First-principles data

formula  space group  theory  mean formation energy of a set of vacancies [eV]
Y$_{2}$Zn  Pnma  r2SCAN meta-GGA  1.57